Simulation summary

We ran r2SCAN+rVV10 shifted to the HSE06 gap on C₂H₆N₄NaO₄P in C2/c, monoclinic and found that its direct absorption edge (α = 1 μm⁻¹) is 6.72 eV, its calculated absorption onset relative to the band gap is 0.25 eV, its direct absorption edge (α = 10 μm⁻¹) is 6.86 eV, its α_dir(589 nm) is 0.00 per μm and its limiting efficiency of a 0.5-micrometre-thick solar cell based on the direct absorption spectrum is 0.0 %.

We ran r2SCAN+U shifted to the HSE06 gap on MgMnO₅As in P2₁2₁2₁, orthorhombic and found that its direct absorption edge (α = 1 μm⁻¹) is 3.36 eV, its calculated absorption onset relative to the band gap is 0.54 eV, its direct absorption edge (α = 10 μm⁻¹) is 3.65 eV, its α_dir(589 nm) is 0.00 per μm and its limiting efficiency of a 0.5-micrometre-thick solar cell based on the direct absorption spectrum is 2.4 %.

We ran r2SCAN shifted to the HSE06 gap + spin-orbit coupling on GaBiTeO₆ in P312, trigonal and found that its direct absorption edge (α = 1 μm⁻¹) is 3.16 eV, its calculated absorption onset relative to the band gap is 0.11 eV, its direct absorption edge (α = 10 μm⁻¹) is 3.81 eV, its α_dir(589 nm) is 0.00 per μm and its limiting efficiency of a 0.5-micrometre-thick solar cell based on the direct absorption spectrum is 2.9 %.

When Rb6BrF5 in C2/m is calculated with r2SCAN+rVV10 shifted to the HSE06 gap, the direct absorption edge (α = 1 μm⁻¹) is 6.40 eV, the calculated absorption onset relative to the band gap is 0.09 eV, the direct absorption edge (α = 10 μm⁻¹) is 7.78 eV, the α_dir(589 nm) is 0.00 per μm and the limiting efficiency of a 0.5-micrometre-thick solar cell based on the direct absorption spectrum is 0.0 %.

When K4SnO3 in Pbca is calculated with r2SCAN shifted to the HSE06 gap, the direct absorption edge (α = 1 μm⁻¹) is 3.29 eV, the calculated absorption onset relative to the band gap is 0.26 eV, the direct absorption edge (α = 10 μm⁻¹) is 3.39 eV, the α_dir(589 nm) is 0.00 per μm and the limiting efficiency of a 0.5-micrometre-thick solar cell based on the direct absorption spectrum is 2.2 %.

We ran r2SCAN+rVV10 shifted to the HSE06 gap on sodium aluminum telluride (Na₃AlTe₃) in P2₁/c, monoclinic and found that its direct absorption edge (α = 1 μm⁻¹) is 3.14 eV, its calculated absorption onset relative to the band gap is 0.27 eV, its direct absorption edge (α = 10 μm⁻¹) is 3.62 eV, its α_dir(589 nm) is 0.00 per μm and its limiting efficiency of a 0.5-micrometre-thick solar cell based on the direct absorption spectrum is 3.1 %.

We ran r2SCAN shifted to the HSE06 gap on cesium lead oxide (Cs₂PbO₃) in Cmcm, orthorhombic and found that its direct absorption edge (α = 1 μm⁻¹) is 2.99 eV, its calculated absorption onset relative to the band gap is 0.11 eV, its direct absorption edge (α = 10 μm⁻¹) is 3.50 eV, its α_dir(589 nm) is 0.00 per μm and its limiting efficiency of a 0.5-micrometre-thick solar cell based on the direct absorption spectrum is 4.6 %.

We ran r2SCAN shifted to the HSE06 gap on PbZrO3 in Cm and found that its direct absorption edge (α = 1 μm⁻¹) is 3.86 eV, its calculated absorption onset relative to the band gap is 0.20 eV, its direct absorption edge (α = 10 μm⁻¹) is 4.68 eV, its α_dir(589 nm) is 0.00 per μm and its limiting efficiency of a 0.5-micrometre-thick solar cell based on the direct absorption spectrum is 0.2 %.

When calcium aluminum niobium oxide (CaAlNbO₅) in C2/c, monoclinic is calculated with r2SCAN shifted to the HSE06 gap, the direct absorption edge (α = 1 μm⁻¹) is 5.03 eV, the calculated absorption onset relative to the band gap is 0.24 eV, the direct absorption edge (α = 10 μm⁻¹) is 5.34 eV, the α_dir(589 nm) is 0.00 per μm and the limiting efficiency of a 0.5-micrometre-thick solar cell based on the direct absorption spectrum is 0.0 %.

We ran r2SCAN shifted to the HSE06 gap + spin-orbit coupling on strontium bismuth aluminum oxide (Sr₆Bi₂Al₁₂O₂₇) in R3, rhombohedral and found that its direct absorption edge (α = 1 μm⁻¹) is 4.65 eV, its calculated absorption onset relative to the band gap is 0.44 eV, its direct absorption edge (α = 10 μm⁻¹) is 4.77 eV, its α_dir(589 nm) is 0.00 per μm and its limiting efficiency of a 0.5-micrometre-thick solar cell based on the direct absorption spectrum is 0.0 %.

When Cs4InBr5 in I4 is calculated with r2SCAN+rVV10 shifted to the HSE06 gap, the direct absorption edge (α = 1 μm⁻¹) is 4.05 eV, the calculated absorption onset relative to the band gap is 0.04 eV, the direct absorption edge (α = 10 μm⁻¹) is 4.05 eV, the α_dir(589 nm) is 0.00 per μm and the limiting efficiency of a 0.5-micrometre-thick solar cell based on the direct absorption spectrum is 0.0 %.

We ran r2SCAN+U shifted to the HSE06 gap on Al2VO(BO3)2 in R32 and found that its direct absorption edge (α = 1 μm⁻¹) is 5.17 eV, its calculated absorption onset relative to the band gap is 1.53 eV, its direct absorption edge (α = 10 μm⁻¹) is 6.90 eV, its α_dir(589 nm) is 0.00 per μm and its limiting efficiency of a 0.5-micrometre-thick solar cell based on the direct absorption spectrum is 0.0 %.

When lead rhodium fluoride (Pb₂RhF₇) in P2₁/c, monoclinic is calculated with r2SCAN shifted to the HSE06 gap, the direct absorption edge (α = 1 μm⁻¹) is 4.09 eV, the calculated absorption onset relative to the band gap is 0.18 eV, the direct absorption edge (α = 10 μm⁻¹) is 5.80 eV, the α_dir(589 nm) is 0.00 per μm and the limiting efficiency of a 0.5-micrometre-thick solar cell based on the direct absorption spectrum is 0.0 %.

We ran r2SCAN shifted to the HSE06 gap on RbCdZrF7 in Cmcm and found that its direct absorption edge (α = 1 μm⁻¹) is 8.20 eV, its calculated absorption onset relative to the band gap is 0.66 eV, its direct absorption edge (α = 10 μm⁻¹) is 8.80 eV, its α_dir(589 nm) is 0.00 per μm and its limiting efficiency of a 0.5-micrometre-thick solar cell based on the direct absorption spectrum is 0.0 %.

When potassium calcium chloride (K₂Ca₃Cl₈) in C2/m, monoclinic is calculated with r2SCAN+rVV10 shifted to the HSE06 gap, the direct absorption edge (α = 1 μm⁻¹) is 7.01 eV, the calculated absorption onset relative to the band gap is 0.16 eV, the direct absorption edge (α = 10 μm⁻¹) is 7.48 eV, the α_dir(589 nm) is 0.00 per μm and the limiting efficiency of a 0.5-micrometre-thick solar cell based on the direct absorption spectrum is 0.0 %.

When hollandite TiO₂ is calculated with r2SCAN shifted to the HSE06 gap, the direct absorption edge (α = 1 μm⁻¹) is 4.41 eV, the calculated absorption onset relative to the band gap is 0.20 eV, the direct absorption edge (α = 10 μm⁻¹) is 4.58 eV, the α_dir(589 nm) is 0.00 per μm and the limiting efficiency of a 0.5-micrometre-thick solar cell based on the direct absorption spectrum is 0.0 %.

When C16H14Br2S2 in P1 is calculated with r2SCAN+rVV10 shifted to the HSE06 gap, the direct absorption edge (α = 1 μm⁻¹) is 4.11 eV, the calculated absorption onset relative to the band gap is 0.10 eV, the direct absorption edge (α = 10 μm⁻¹) is 4.71 eV, the α_dir(589 nm) is 0.00 per μm and the limiting efficiency of a 0.5-micrometre-thick solar cell based on the direct absorption spectrum is 0.0 %.

When Pb₂MgB₂O₆ in C2/m, monoclinic is calculated with r2SCAN shifted to the HSE06 gap, the direct absorption edge (α = 1 μm⁻¹) is 4.14 eV, the calculated absorption onset relative to the band gap is 0.42 eV, the direct absorption edge (α = 10 μm⁻¹) is 4.51 eV, the α_dir(589 nm) is 0.00 per μm and the limiting efficiency of a 0.5-micrometre-thick solar cell based on the direct absorption spectrum is 0.0 %.

When C2H8ONI in P-1 is calculated with r2SCAN+rVV10 shifted to the HSE06 gap, the direct absorption edge (α = 1 μm⁻¹) is 5.39 eV, the calculated absorption onset relative to the band gap is 0.08 eV, the direct absorption edge (α = 10 μm⁻¹) is 5.86 eV, the α_dir(589 nm) is 0.00 per μm and the limiting efficiency of a 0.5-micrometre-thick solar cell based on the direct absorption spectrum is 0.0 %.

When potassium cerium yttrium sulfide (K₄CeY₃S₈) in R3̄m, rhombohedral is calculated with r2SCAN+rVV10 shifted to the HSE06 gap, the direct absorption edge (α = 1 μm⁻¹) is 3.16 eV, the calculated absorption onset relative to the band gap is 0.32 eV, the direct absorption edge (α = 10 μm⁻¹) is 5.51 eV, the α_dir(589 nm) is 0.00 per μm and the limiting efficiency of a 0.5-micrometre-thick solar cell based on the direct absorption spectrum is 2.7 %.

We ran r2SCAN+rVV10 shifted to the HSE06 gap on C15H22O3 in P1 and found that its direct absorption edge (α = 1 μm⁻¹) is 4.92 eV, its calculated absorption onset relative to the band gap is 0.03 eV, its direct absorption edge (α = 10 μm⁻¹) is 4.99 eV, its α_dir(589 nm) is 0.00 per μm and its limiting efficiency of a 0.5-micrometre-thick solar cell based on the direct absorption spectrum is 0.0 %.

When SrSn₄P₆O₂₄ in R3̄, rhombohedral is calculated with r2SCAN shifted to the HSE06 gap, the direct absorption edge (α = 1 μm⁻¹) is 6.59 eV, the calculated absorption onset relative to the band gap is 0.79 eV, the direct absorption edge (α = 10 μm⁻¹) is 7.11 eV, the α_dir(589 nm) is 0.00 per μm and the limiting efficiency of a 0.5-micrometre-thick solar cell based on the direct absorption spectrum is 0.0 %.

When C₁₄H₁₅AlBCl₄NO₂ in P1̄, triclinic is calculated with r2SCAN+rVV10 shifted to the HSE06 gap, the direct absorption edge (α = 1 μm⁻¹) is 4.08 eV, the calculated absorption onset relative to the band gap is 0.07 eV, the direct absorption edge (α = 10 μm⁻¹) is 4.24 eV, the α_dir(589 nm) is 0.00 per μm and the limiting efficiency of a 0.5-micrometre-thick solar cell based on the direct absorption spectrum is 0.0 %.

We ran r2SCAN+rVV10 shifted to the HSE06 gap on Bi₃TeBr₇ in P3m1, trigonal and found that its direct absorption edge (α = 1 μm⁻¹) is 3.09 eV, its calculated absorption onset relative to the band gap is 0.36 eV, its direct absorption edge (α = 10 μm⁻¹) is 3.30 eV, its α_dir(589 nm) is 0.00 per μm and its limiting efficiency of a 0.5-micrometre-thick solar cell based on the direct absorption spectrum is 3.2 %.

We ran r2SCAN shifted to the HSE06 gap on MgNaHSe in R3̄m, rhombohedral and found that its direct absorption edge (α = 1 μm⁻¹) is 4.37 eV, its calculated absorption onset relative to the band gap is 0.32 eV, its direct absorption edge (α = 10 μm⁻¹) is 4.73 eV, its α_dir(589 nm) is 0.00 per μm and its limiting efficiency of a 0.5-micrometre-thick solar cell based on the direct absorption spectrum is 0.0 %.

We ran r2SCAN shifted to the HSE06 gap on NbYON₂ in Pmc2₁, orthorhombic and found that its direct absorption edge (α = 1 μm⁻¹) is 3.30 eV, its calculated absorption onset relative to the band gap is 0.09 eV, its direct absorption edge (α = 10 μm⁻¹) is 3.80 eV, its α_dir(589 nm) is 0.00 per μm and its limiting efficiency of a 0.5-micrometre-thick solar cell based on the direct absorption spectrum is 2.1 %.

When MnVI4 in P2/m is calculated with r2SCAN+U+rVV10 shifted to the HSE06 gap, the direct absorption edge (α = 1 μm⁻¹) is 3.56 eV, the calculated absorption onset relative to the band gap is 0.19 eV, the direct absorption edge (α = 10 μm⁻¹) is 4.22 eV, the α_dir(589 nm) is 0.00 per μm and the limiting efficiency of a 0.5-micrometre-thick solar cell based on the direct absorption spectrum is 1.2 %.

We ran r2SCAN shifted to the HSE06 gap on cesium gallium tin fluoride (CsGaSn₂F₈) in P1̄, triclinic and found that its direct absorption edge (α = 1 μm⁻¹) is 4.29 eV, its calculated absorption onset relative to the band gap is 0.27 eV, its direct absorption edge (α = 10 μm⁻¹) is 4.31 eV, its α_dir(589 nm) is 0.00 per μm and its limiting efficiency of a 0.5-micrometre-thick solar cell based on the direct absorption spectrum is 0.0 %.

When C₂₄H₃₆N₂O₆ in P1̄, triclinic is calculated with r2SCAN+rVV10 shifted to the HSE06 gap, the direct absorption edge (α = 1 μm⁻¹) is 3.80 eV, the calculated absorption onset relative to the band gap is 0.04 eV, the direct absorption edge (α = 10 μm⁻¹) is 3.91 eV, the α_dir(589 nm) is 0.00 per μm and the limiting efficiency of a 0.5-micrometre-thick solar cell based on the direct absorption spectrum is 0.3 %.

When olivine-type MnCaGeO₄ is calculated with r2SCAN+U shifted to the HSE06 gap, the direct absorption edge (α = 1 μm⁻¹) is 4.27 eV, the calculated absorption onset relative to the band gap is 0.82 eV, the direct absorption edge (α = 10 μm⁻¹) is 5.60 eV, the α_dir(589 nm) is 0.00 per μm and the limiting efficiency of a 0.5-micrometre-thick solar cell based on the direct absorption spectrum is 0.2 %.

We ran r2SCAN shifted to the HSE06 gap on Cs2U2W2O13 in P-1 and found that its direct absorption edge (α = 1 μm⁻¹) is 3.95 eV, its calculated absorption onset relative to the band gap is 0.00 eV, its direct absorption edge (α = 10 μm⁻¹) is 4.42 eV, its α_dir(589 nm) is 0.00 per μm and its limiting efficiency of a 0.5-micrometre-thick solar cell based on the direct absorption spectrum is 0.0 %.

We ran r2SCAN shifted to the HSE06 gap on sodium terbium thulium sulfide (Na₃Tb₂TmS₆) in C2/m, monoclinic (remark: 4f levels left out) and found that its direct absorption edge (α = 1 μm⁻¹) is 4.02 eV, its calculated absorption onset relative to the band gap is 0.82 eV, its direct absorption edge (α = 10 μm⁻¹) is 4.08 eV, its α_dir(589 nm) is 0.00 per μm and its limiting efficiency of a 0.5-micrometre-thick solar cell based on the direct absorption spectrum is 0.0 %.